First-principles data

DFT (PBEsol) run on rhombohedral RbLi2SbCl6 (R-3) finished: isotropic shear modulus μ (Hill approximation) = 7.73 GPa, Hill Young's modulus EH = 19.86 GPa, elastic stiffness constant C11 = 32.47 GPa, elastic stiffness constant C12 = 10.60 GPa, elastic stiffness constant C13 = 7.60 GPa
BEEF-vdW run on PdNi3B2 (Fmm2) finished: E_f = -0.15 eV per atom